ωB97X-D3(BJ) run on PtHF5 + SiH4 → PtH2F4 + SiH3F (gas-phase ligand exchange) finished: Si–H bond length (reacting bond, second reactant) = 1.48 Å, Mayer bond order of the second reactant's reacting silicon–hydrogen bond = 0.96, charge on the silicon centre in the second reactant by Hirshfeld partitioning = 0.29 e
ωB97X-D3(BJ) run on the gas-phase abstraction Rh(MeCp)(chd) + CH3 → Rh(cyclo[CH2CHCHCHCHCH])(MeCp) + CH4, chd: 1,3-cyclohexadiene finished: entropy change of the reaction at 298 K and 1 bar = 5.5 J/(mol K), ZPE correction to ΔH_rxn = 4.2 kJ/mol
harmonic transition-state theory on rev-vdW-DF2 run on reaction CH3C(O)2CHC(CH)O* + O* → CH3C(O)2CHC(C)O* + OH* on the Rh(100) surface (remark: this method missed its lab check on barriers) finished: log10 of the site-normalized forward rate constant in s⁻¹ at unit coverages, 200 °C = 2.5, log10 of the site-normalized forward rate constant in s⁻¹ at unit coverages, 300 °C = 4.3, log10 of the site-normalized forward rate constant in s⁻¹ at unit coverages, 400 °C = 5.5, log₁₀(k_−1/s⁻¹), reverse step, per site with θ = 1 for each reacting adsorbate, T = 300 °C = 3.3
harmonic transition-state theory on rev-vdW-DF2 run on acac-release step BH2OC(CH3)(CHC(CH3)(O))* ⟶ acac* + BH2* at the Ir(100) surface, acac: acetylacetonate (remark: this method missed its lab check on barriers; the barrier may be far too high, as the path may not begin at the reactant's lowest pose; a reactant or product has no intact minimum; further bonds break past the saddle) finished: log10 of the reactive sticking coefficient at 300 °C = 0.0
r2SCAN+rVV10 run on hydroxylated monoclinic HfO2(-111) slab carrying 2.3 bridging and 2.3 terminal OH groups per square nanometer, band of the bend of OH bonded to two Hf (the highest in wavenumber of 4 such; one mode per cell) at the reacting site after the step O-H* + SiCl4 → O-SiCl3* + HCl, 1.3 nm² per periodic cell (remark: such values missed their lab check in r2SCAN+rVV10; the product may have lower forms) finished: ν̃_harm = 1041 cm^-1, harmonic frequency of the deuterated isotopologue (D replacing H) = 760 cm^-1
harmonic transition-state theory on r2SCAN+rVV10//rev-vdW-DF2 run on the reaction Ru(CH2CHCHCH2)(PhEt)* → Ru(cyclo[C(CHCH3)CHCHCHCHCH])(CH2CHCHCH2)* + H* on Ru(0001) precovered with 5.0 O per nm², 1.59 nm² cell, PhEt: ethylbenzene (remark: the same calculation in rev-vdW-DF2 missed its lab check on clean surfaces' barriers; may be too fast, as any rise to the separated fragments isn't counted) finished: log10(reaction probability per collision from the gas) at 300 °C, site blocking by the layer ignored = 0.0
r2SCAN on r2SCAN+rVV10 geometries run on clean GaAs(110), surface Ga atom (bonded to 3 As, and to N of the adsorbate; 0.2 Å below the adsorbate-free surface's top heavy atom) beside intact adsorbed Ta(NMe2)5, at a coverage of 0.74/nm² finished: ground-state q_Bader(Ga) = 0.90 e, atoms-in-molecules (AIM) charge on Ga with the core vacancy present and its charge counted = 0.88 e
rev-vdW-DF2 run on reaction Ni(dmap)2* → Ni(dmap)* + dmap* on Ni/Si-terminated NiSi(111) precovered with 10.4 O per nm², 1.54 nm² cell, dmap: 1-dimethylamino-2-propoxide (remark: this method puts whole depositions too far uphill; the surface itself rearranges; the layer rearranges into a lower form than its reference; an adsorbed state may be short-lived; the layer has a lower arrangement that the search missed; may include a further rebuilding of the surface) finished: reaction energy with each species adsorbed separately = -3.47 eV
HSE06 on r2SCAN geometries run on Ga-Zn-O in the amorphous phase (Ga:Zn at. ratio 5:1), O atom (bonded to 2 Ga and 1 Zn; 3.69 Å from the defect) at an O vacancy holding two H (charge +2; as one H on metal and a hydroxyl; the missing O was bonded to 3 Ga; nearest metals Ga at 1.8 Å, Ga at 1.8 Å, Ga at 2.5 Å, Ga at 3.3 Å and Ga at 3.4 Å) (remark: such values missed their lab check; a learned potential made the glass) finished: nuclear quadrupole coupling constant C_Q of ¹⁷O = 5.43 MHz
TASK run on C on Si's site near the interface of SiO2 on 4H-SiC(11-20), 0.6 Å into the amorphous SiO2 from interface 2, at a site bonded to 1 C + 3 O (remark: one site in one model; a metastable level in HSE06; the same calculation in HSE06 missed its lab check) finished: Fermi level above the 4H-SiC VBM at which charge states +2 and +1 have equal formation energy = 0.09 eV, Fermi level above the 4H-SiC VBM at which charge states +1 and 0 have equal formation energy = 0.06 eV
HISS run on β-gallium oxide, vacancy-S pair (V_O–S_O), 3-fold Ga-coordinated O site (mean distance 1.91 Å) and 4-fold Ga-coordinated O site (mean distance 2.01 Å), total magnetic moment 0 μB for q = +2 and 1 μB for q = +1, metastable configuration for q = +1 (remark: one charge is never the lowest (negative U); from an extrapolated curve; such barriers missed their lab check, and real ones can be far lower) finished: classical electron capture barrier at charge +2 from the configuration coordinate diagram = 0.06 eV, E_b (Marcus), electron capture, q = +2 = 0.09 eV
r2SCAN ΔSCF on r2SCAN+rVV10 geometries run on clean m-ZrO2(-111), surface O atom (bonded to 2 Zr, and to Al of the adsorbate; level with the adsorbate-free surface's top heavy atom) beside intact adsorbed AlCl3, at a coverage of 0.75/nm² (remark: its lab check passed, but had no case like this; at best metastable, as a reacted form is lower) finished: O 1s core ionization energy (relative to the vacuum level of the surface with no adsorbate, calibrated using one experimental peak) = 535.30 eV, O 1s BE shift from the substrate signal = 0.16 eV, O 1s core-level shift excluding final-state screening, relative to the same line of the substrate = -0.40 eV, O 1s final-state shift vs. the substrate line = 0.56 eV